Pt2 Sc3, (10-10)-cut slab, roughly 12 Å in thickness, outermost Pt sites occupied by Ag / HSE12s / work function 3.81 eV